trigonal ZrHfBr3Cl3 [P31m] (at 2 gigapascals) was studied in LDA, where its volume equals 24.0 Å³/atom.